Formula & Symmetry & System & Method & Time of maximum potential energy [fs] & Displacement of the primary knock-on atom from its lattice site at maximum potential energy [Å] & Minimum Ga–Ga pair separation r_min attained in the simulation box [Å] & Minimum Ga–Sb distance reached in the cell [Å] & Minimum Sb–Sb pair separation r_min attained in the simulation box [Å] \\
\hline
GaSb & F-43m & recoiling Ga atom, bonded to 4 Sb, 144-atom cell at 0 K, kicked along [1 1 0.17], 28° from pointing at a bonded neighbour, on a line that passes 0.5 Å from the Ga atom 4.3 Å ahead, one trajectory after a recoil of 11.9 eV & r2SCAN molecular dynamics & 199.8 & 4.29 & 2.48 & 1.92 & 2.63 \\